First-principles data

Within PBEsol, the (101) surface of PdIn4 (P4/nbm) (8.5 Å film) is found to have a mean distance to the nearest neighbour of 2.723 Å, a distance between the film's outermost nuclei of 7.122 Å and a shortest distance between two atoms of 2.686 Å. Within r²SCAN, the (10-10) surface of SnAs (P63/mmc) (6.9 Å film) is found to have a mean distance to the nearest neighbour of 2.829 Å, a distance between the film's outermost nuclei of 5.647 Å and a shortest distance between two atoms of 2.828 Å. Within HSE06, a (010) slab of Sr<sub>2</sub>AlGeP (P2<sub>1</sub>/m, No. 11) (16.9 Å thin film) is found to have a mean distance to the nearest neighbour of 2.601 Å, a distance between the film's outermost nuclei of 15.00 Å and a shortest distance between two atoms of 2.270 Å. Within HSE06, a (010) slab of CdTe (cadmium(II) telluride) (Pbca, No. 61) (18.4 Å thin film) is found to have a mean distance to the nearest neighbour of 2.801 Å, a distance between the film's outermost nuclei of 16.46 Å and a shortest distance between two atoms of 2.767 Å. Within r²SCAN, a (100) slab of Y<sub>4</sub>SiGeS<sub>2</sub> (I-4m2, No. 119) (14.1 Å thin film) is found to have a mean distance to the nearest neighbour of 2.812 Å, a distance between the film's outermost nuclei of 11.63 Å and a shortest distance between two atoms of 2.749 Å. A (10-11) slab of Ir-Rh compound Ir<sub>4</sub>Rh (R-3m, No. 166) (4.7 Å thin film) was studied in r²SCAN, where its mean distance to the nearest neighbour equals 2.560 Å, its distance between the film's outermost nuclei equals 4.162 Å and its shortest distance between two atoms equals 2.518 Å. Within r²SCAN, a (0001) slab of Ag-In compound Ag<sub>3</sub>In (P6<sub>3</sub>/mmc, No. 194) (9.5 Å thin film) is found to have a mean distance to the nearest neighbour of 2.942 Å, a distance between the film's outermost nuclei of 7.662 Å and a shortest distance between two atoms of 2.934 Å. Within PBEsol, a (100) slab of Sn<sub>5</sub>SSe<sub>4</sub> (I4/mmm, No. 139) (6.3 Å thin film) is found to have a mean distance to the nearest neighbour of 2.757 Å, a distance between the film's outermost nuclei of 4.039 Å and a shortest distance between two atoms of 2.640 Å. Within r2SCAN+D3(BJ), a sheet of MgB2F8 (C2/m) (2 layers) is found to have a mean distance to the nearest neighbour of 1.442 Å and a height between the outermost atoms of 11.29 Å. Within r²SCAN, the (100) surface of Sr2Sb2Te (I4/mmm) (4.3 Å film) is found to have a mean distance to the nearest neighbour of 3.087 Å, a distance between the film's outermost nuclei of 4.811 Å and a shortest distance between two atoms of 2.953 Å. Within PBEsol, a (100) slab of V-W-Ru compound VWRu (t ≈ 8 Å, outermost Ru atoms replaced with Os) is found to have a mean distance to the nearest neighbour of 2.471 Å, a height between the outermost atoms of 5.952 Å and a distance from a replaced site to the nearest atom of the rest of the film of 2.405 Å. Within PBEsol, a (101) film of Ca3La4 (about 11 Å thick ({771} on the underlying cubic axes), with Sr for the outermost Ca) is found to have a mean distance to the nearest neighbour of 3.536 Å, a height between the outermost atoms of 10.08 Å and a distance from a replaced site to the nearest atom of the rest of the film of 3.782 Å.